Computed values

(110)-oriented HfSb surface in P2₁3, No. 198, outermost layer Sb, subsurface HfSb / r2SCAN / work function Φ 4.55 eV
(101)-oriented RuIrPdPt surface in P4mm, No. 99, outermost layer Ir, subsurface Pd / r2SCAN / work function Φ 5.05 eV
FeN2 in Pnnm, (010) surface, ending in N over Fe / r2SCAN / work function Φ 4.29 eV
Cr3Ir in Pm-3n, (100) surface, ending in Cr over Cr2Ir / r2SCAN / work function Φ 3.99 eV
(110)-oriented La₄Se₃S surface in Cmmm, No. 65, outermost layer half a layer of La, subsurface SeS / r2SCAN+rVV10 / work function Φ 3.05 eV
delta-AuSn in P63/mmc, (0001) surface, ending in Au over Sn / r2SCAN / work function Φ 4.66 eV
Ti5VC3 in C2/m, (010) surface, ending in 3 Ti over Ti4V2C6 / r2SCAN / work function Φ 3.45 eV
(111)-oriented Heusler Pd₂MnAl surface, outermost layer half a layer of Pd, subsurface Mn / r2SCAN / work function Φ 4.14 eV